DFT results

gas-phase ion-pair formation e⁻ + GeH3(SMe) → GeH3⁺ + SMe⁻ + e⁻; CCSD(T)//ωB97X-D3(BJ) (remark: not checked against measurements); thermodynamic energy threshold E$_{thr}$ at 0 K: 9.32 eV
gas-phase dissociative electron attachment e⁻ + TeEtF → TeF + C2H5⁻; PBE0-D3(BJ)//ωB97X-D3(BJ) (remark: not checked against measurements); thermodynamic energy threshold E$_{thr}$ at 0 K: 2.60 eV
the gas-phase dissociative ionization e⁻ + NiCl2(SMe2) → NiCl(SMe2)⁺ + Cl + 2 e⁻; r2SCAN-D4//ωB97X-D3(BJ) (remark: not checked against measurements; an electronic state is unsure); thermodynamic energy threshold E$_{thr}$ at 0 K: 10.98 eV
gas-phase dissociative electron attachment e⁻ + CH2=NH → CH2⁻ + NH, parent molecule: methanimine; PBE0-D3(BJ)//ωB97X-D3(BJ) (remark: not checked against measurements); thermodynamic energy threshold E$_{thr}$ at 0 K: 5.99 eV
gas-phase ion-pair formation e⁻ + SnMe3(SiCl3) → SnMe2(SiCl3)⁺ + CH3⁻ + e⁻; B2GP-PLYP-D3(BJ)//ωB97X-D3(BJ) (remark: not checked against measurements); thermodynamic energy threshold E$_{thr}$ at 0 K: 9.67 eV
the gas-phase dissociative electron attachment e⁻ + SiMe2(SMe) → SiMe2⁻ + SMe; B2GP-PLYP-D3(BJ)//ωB97X-D3(BJ) (remark: not checked against measurements); thermodynamic energy threshold E$_{thr}$ at 0 K: 2.32 eV
gas-phase dissociative electron attachment e⁻ + TiCp(NMe2)3 → Ti(NMe2)3 + Cp⁻; r2SCAN-D4//ωB97X-D3(BJ) (remark: not checked against measurements); thermodynamic energy threshold E$_{thr}$ at 0 K: 1.67 eV
gas-phase ion-pair formation e⁻ + ZnCl2(PMe3) → ZnCl2⁻ + PMe3⁺ + e⁻; B2GP-PLYP-D3(BJ)//ωB97X-D3(BJ) (remark: not checked against measurements); thermodynamic energy threshold E$_{thr}$ at 0 K: 7.70 eV
gas-phase DI process e⁻ + SiCl(NH$_{2}$)$_{3}$ → 2e⁻ + SiCl(NH$_{2}$)$_{2}$⁺ + NH$_{2}$; PBE0-D3(BJ)//ωB97X-D3(BJ) (remark: not checked against measurements); thermodynamic energy threshold E$_{thr}$ at 0 K: 10.82 eV
gas-phase dissociative electron attachment e⁻ + AlHPh → AlH⁻ + Ph; PBE0-D3(BJ)//ωB97X-D3(BJ) (remark: not checked against measurements); thermodynamic energy threshold E$_{thr}$ at 0 K: 2.16 eV
gas-phase DI channel e⁻ + ZnF(NH$_{2}$) → 2e⁻ + Zn(NH$_{2}$)⁺ + F; B2GP-PLYP-D3(BJ)//ωB97X-D3(BJ) (remark: not checked against measurements); thermodynamic energy threshold E$_{thr}$ at 0 K: 13.32 eV
the gas-phase dissociative ionization e⁻ + TeH(OMe) → TeH⁺ + OCH3 + 2 e⁻; ωB97M-V//ωB97X-D3(BJ) (remark: not checked against measurements); thermodynamic energy threshold E$_{thr}$ at 0 K: 10.99 eV